Simulation summary

| Formula | Case | Functional | Remark | Mean ICOHP for Cl-Ge pairs where the added Cl binds to 1 Ge [eV] | ICOBI_avg (Cl–Ge) for added Cl with 1 Cl–Ge bonds |
|---|---|---|---|---|---|
| initially bare rutile GeO2(110) surface at HCl coverage of 2.8 nm⁻² | 1.07 nm² surface cell | r2SCAN+rVV10 | from a provisional projection; sensitive to the slab's thickness | -5.62 | 0.70 |